Simulation summary

r2SCAN+rVV10 predicts that AuRb₂I in No. 166 has a main component Vzz of the EFG tensor at Rb of 0.00 ×10²¹ V/m², a main component Vzz of the EFG tensor at I of 2.74 ×10²¹ V/m², an I-site field-gradient asymmetry parameter of 0.00, an absolute value of eQV_zz/h at the iodine nucleus of 45.6 MHz and a highest I NQR frequency of 13.7 MHz.